Computed values

crystal & symmetry & case & method & remark & D(E) averaged from about 0.4 eV below to about 0.4 eV above EF [states/eV per atom] \\
\hline
niobium disulphide (NbS2) & P6_3/mmc, no. 194 & neutral interstitial hydrogen, 24-atom cell & rev-vdW-DF2 & doubtful & 0.565 \\